Calculated properties

Al1 C1 V2 (space group #194), vacancy-assisted W migration, on Al's site, paired with a vacancy of Al; DFT (r2SCAN); magnetic moment of W in the lowest-energy state: 0 Bohr magnetons; ΔV_rel (ground state): -0.2 Å³; nearest tungsten-vanadium separation in the lowest-energy state: 2.71 angstrom; nearest tungsten-aluminum separation in the lowest-energy state: 2.85 angstrom
Ru (space group #194), solute element W at the (0001)-oriented free surface, unreconstructed, with the B step (close-packed, with a triangular microfacet), on the vicinal (01-19) surface with terraces 10.5 Å wide on average, between A and B steps in turn, one W per 8.1 Å of step, with W in place of a step-edge Ru atom; RPBE on rescaled PBEsol geometries; atomic magnetic moment of tungsten: 0.0 Bohr magnetons